DFT results

Within r2SCAN+SOC, the triclinic In2Ag13 (110) surface in P-1, #2 (film 7.8 angstroms in thickness) is found to have a surface energy per unit area of 1.04 J/m².
Within hybrid DFT (HSE06), the (101) surface of CaLa2Cu2O6 in I4/mmm (7.4 Å film) (remark: doubtful: it includes the strain energy of another functional's geometry) is found to have a surface energy per unit area of 0.92 J/m².
Within DFT-PBEsol, the (10-10) surface of Ru3Ir2Co in P-3m1 (6.9 Å film) is found to have a surface energy per unit area of 3.17 J/m².
Within hybrid DFT (HSE06), the (10-10) surface of Co5Ni in P-62m (11.1 Å film) (remark: doubtful: it includes the strain energy of another functional's geometry) is found to have a surface energy per unit area of 1.04 J/m².